Within r²SCAN ΔSCF on r²SCAN+rVV10 geometries, a surface Hf atom (bonded to 3 O, 4 F and H; 2.2 Å below the adsorbate-free surface's top heavy atom) beside intact adsorbed SiHMe3 on fluorinated (-111) facet of m-HfO2 (θ_F = 18.3 nm⁻²) (adsorption density 0.76 nm⁻²) (remark: its lab check passed, but had no case like this; the surface is metastable, as it has a lower form; a bond of the surface opens; less sure for a transition metal in a compound) is found to have a core-level Hf 4f7/2 binding-energy shift (relative to the substrate's own line) of 0.83 eV, an initial-state part of the Hf 4f7/2 shift (relative to the substrate's own line) of 0.69 eV and a final-state (screening) part of the Hf 4f7/2 shift (relative to the substrate's own line) of 0.14 eV.